DFT results

Task: estimate the HSE06 on r2SCAN geometries result for an In atom (bonded to 5 O; 2.34 Å from the defect) at an O vacancy (charge +2; the missing O was bonded to 4 In; nearest metals In at 2.2 Å, In at 2.3 Å, In at 2.3 Å, In at 2.7 Å and In at 3.6 Å) in amorphous In2O3 (remark: such values missed their lab check, which had only other elements; a learned potential made the glass; includes a lasting rearrangement of the glass).
Answer: ¹¹⁵In nuclear quadrupole coupling constant (C_Q) -399 MHz

Task: estimate the HSE06 on r2SCAN geometries result for an In atom (bonded to 6 O; 3.23 Å from the defect) at an O vacancy holding one H (charge -1; as H on metal; the missing O was bonded to 2 Ga and 1 Zn; nearest metals In at 2.0 Å, In at 2.1 Å, In at 2.4 Å, Ga at 2.8 Å and Ga at 3.5 Å) in amorphous InGaZnO4 (remark: such values missed their lab check, which had only other elements; a learned potential made the glass; it may ionize in a larger cell; metals trap two of the electrons, and in HSE06 such forms are almost never as stable as charge +1).
Answer: ¹¹⁵In nuclear quadrupole coupling constant (C_Q) 177 MHz

Task: estimate the LAK on r2SCAN geometries result for an In atom (bonded to 5 O at 2.05 to 2.19 Å) in amorphous In-Ga-Zn oxide (In:Ga:Zn = 1:1:2) (defect-free, quenched sample 3) (remark: such values missed their lab check, which had only other elements; a learned potential made the glass).
Answer: ¹¹⁵In nuclear quadrupole coupling constant (C_Q) 259 MHz

Task: estimate the LAK on r2SCAN geometries result for an In atom (bonded to 5 O at 2.02 to 2.30 Å) in In-Ga-Zn oxide (amorphous, 3:1:2 metal atomic ratio) (defect-free, quenched sample 1) (remark: such values missed their lab check, which had only other elements; a learned potential made the glass).
Answer: ¹¹⁵In nuclear quadrupole coupling constant (C_Q) -251 MHz

Q: What does LAK on r2SCAN geometries give for an In atom (with a share of the trapped electrons; neighbours O at 2.12, 2.16, 2.29 and 2.36 Å; nearest metal Zn at 2.80 Å; 4.91 Å from the defect) at an O vacancy holding one H (charge -1; as H on metal; the missing O was bonded to 4 Zn; nearest metals Zn at 1.9 Å, Zn at 2.1 Å, Zn at 2.1 Å, Zn at 2.8 Å and Zn at 3.0 Å) in In-Ga-Zn oxide (amorphous, 1:1:4 metal atomic ratio) (remark: such values missed their lab check, which had only other elements; a learned potential made the glass; it may ionize in a larger cell; metals trap two of the electrons, and in HSE06 such forms are almost never as stable as charge +1)?
A: The ¹¹⁵In nuclear quadrupole coupling constant (C_Q) is -270 MHz and the η (EFG) is 0.16.

Task: estimate the DFT-r2SCAN result for an In atom (bonded to 4 O; to 5 O without the defect; 3.12 Å from the defect) at an O vacancy holding two H (charge +2; as one H on metal and a hydroxyl; the missing O was bonded to 2 Ga and 1 Zn; nearest metals Ga at 1.9 Å, Ga at 2.0 Å, Zn at 2.9 Å, Ga at 3.3 Å and Ga at 3.3 Å) in In-Ga-Zn oxide (amorphous, 1:3:2 metal atomic ratio) (remark: such values missed their lab check, which had only other elements; a learned potential made the glass).
Answer: ¹¹⁵In nuclear quadrupole coupling constant (C_Q) 238 MHz and η (EFG) 0.56

Q: What does LAK on r2SCAN geometries give for an In atom (with a share of the trapped electrons; neighbours O at 2.18, 2.19, 2.25, 2.26 and 2.63 Å; nearest metal In at 2.81 Å; 2.8 Å from the defect) at interstitial H (charge -1; as a hydroxyl; nearest metals In at 2.5 Å, Zn at 2.7 Å, In at 2.7 Å, In at 2.8 Å and In at 3.1 Å) in In-Ga-Zn oxide (amorphous, 3:1:1 metal atomic ratio) (remark: such values missed their lab check, which had only other elements; a learned potential made the glass; it may ionize in a larger cell; metals trap two of the electrons, and in HSE06 such forms are almost never as stable as charge +1; includes a lasting rearrangement of the glass; the sign means little, as η is near 1)?
A: The ¹¹⁵In nuclear quadrupole coupling constant (C_Q) is 133 MHz and the η (EFG) is 0.97.

Q: What does LAK on r2SCAN geometries give for an In atom (bonded to 4 O; 3.78 Å from the defect) at interstitial H (charge -1; as H on metal; nearest metals In at 1.7 Å, In at 3.1 Å, In at 3.2 Å, Ga at 3.4 Å and Ga at 3.5 Å) in amorphous In-Ga-Zn oxide (In:Ga:Zn = 2:2:1) (remark: such values missed their lab check, which had only other elements; a learned potential made the glass; usually not the lowest form at this charge; includes a lasting rearrangement of the glass)?
A: The ¹¹⁵In nuclear quadrupole coupling constant (C_Q) is 237 MHz.

Task: estimate the HSE06 on r2SCAN geometries result for an In atom (with a share of the trapped electrons; neighbours O at 2.10, 2.15, 2.25 and 2.27 Å; nearest metal Ga at 2.60 Å; 4.53 Å from the defect) at interstitial H (charge -1; as a hydroxyl; nearest metals Ga at 2.4 Å, In at 2.7 Å, In at 2.8 Å, In at 2.8 Å and In at 3.2 Å) in amorphous ternary oxide containing indium and gallium in a mole ratio of 2 to 1 (remark: such values missed their lab check, which had only other elements; a learned potential made the glass; it may ionize in a larger cell; metals trap two of the electrons, and in HSE06 such forms are almost never as stable as charge +1).
Answer: ¹¹⁵In nuclear quadrupole coupling constant (C_Q) -342 MHz and η (EFG) 0.83

Task: estimate the DFT-r2SCAN result for an In atom (bonded to 6 O at 2.11 to 2.30 Å) in amorphous In-Ga-Zn oxide (In:Ga:Zn = 2:1:1) (defect-free, quenched sample 4) (remark: such values missed their lab check, which had only other elements; a learned potential made the glass).
Answer: ¹¹⁵In nuclear quadrupole coupling constant (C_Q) 168 MHz and η (EFG) 0.78

Q: What does LAK on r2SCAN geometries give for an In atom (bonded to 5 O; 2.70 Å from the defect) at an O vacancy (charge 0; the missing O was bonded to 3 In and 1 Zn; nearest metals In at 1.7 Å, In at 1.9 Å, Zn at 2.2 Å, In at 2.7 Å and In at 3.5 Å) in In-Ga-Zn oxide (amorphous, 5:1:3 metal atomic ratio) (remark: such values missed their lab check, which had only other elements; a learned potential made the glass)?
A: The ¹¹⁵In nuclear quadrupole coupling constant (C_Q) is 51 MHz.

Task: estimate the HSE06 on r2SCAN geometries result for an In atom (bonded to 5 O; 3.08 Å from the defect) at an O vacancy (charge 0; the missing O was bonded to 3 In; nearest metals In at 1.9 Å, In at 2.5 Å, In at 2.5 Å, In at 3.1 Å and In at 3.3 Å) in amorphous In-Zn oxide (In:Zn = 5:1) (remark: such values missed their lab check, which had only other elements; a learned potential made the glass; it may ionize in a larger cell).
Answer: ¹¹⁵In nuclear quadrupole coupling constant (C_Q) 221 MHz

Task: estimate the DFT-r2SCAN result for an In atom (bonded to 6 O; 3.86 Å from the defect) at interstitial H (charge -1; as H on metal; nearest metals Zn at 1.5 Å, In at 2.2 Å, Zn at 2.5 Å, In at 2.6 Å and Zn at 2.8 Å) in amorphous In-Zn oxide (In:Zn = 1:2) (remark: such values missed their lab check, which had only other elements; a learned potential made the glass; usually not the lowest form at this charge; includes a lasting rearrangement of the glass).
Answer: ¹¹⁵In nuclear quadrupole coupling constant (C_Q) 140 MHz and η (EFG) 0.58

Q: What does LAK on r2SCAN geometries give for an In atom (bonded to 5 O; to 6 O without the defect; 2.89 Å from the defect) at interstitial H (charge -1; as H on metal; nearest metals In at 1.8 Å, In at 2.5 Å, In at 2.9 Å, Zn at 3.3 Å and Zn at 3.5 Å) in In-Ga-Zn oxide (amorphous, 4:1:1 metal atomic ratio) (remark: such values missed their lab check, which had only other elements; a learned potential made the glass; usually not the lowest form at this charge; includes a lasting rearrangement of the glass)?
A: The ¹¹⁵In nuclear quadrupole coupling constant (C_Q) is 361 MHz.

Task: estimate the LAK on r2SCAN geometries result for an In atom (bonded to 5 O; 3.55 Å from the defect) at an O vacancy holding two H (charge +2; as one H on metal and a hydroxyl; the missing O was bonded to 1 In, 2 Ga and 1 Zn; nearest metals Ga at 1.7 Å, Ga at 2.2 Å, In at 2.4 Å, Zn at 2.5 Å and Zn at 3.6 Å) in amorphous In-Ga-Zn oxide (In:Ga:Zn = 1:2:1) (remark: such values missed their lab check, which had only other elements; a learned potential made the glass).
Answer: ¹¹⁵In nuclear quadrupole coupling constant (C_Q) 230 MHz

Task: estimate the LAK on r2SCAN geometries result for an In atom (bonded to 6 O at 2.09 to 2.25 Å) (the lower in coupling of 2 such) in In-Ga-Zn oxide (amorphous, 4:2:3 metal atomic ratio) (defect-free, quenched sample 2) (remark: such values missed their lab check, which had only other elements; a learned potential made the glass).
Answer: ¹¹⁵In nuclear quadrupole coupling constant (C_Q) 85 MHz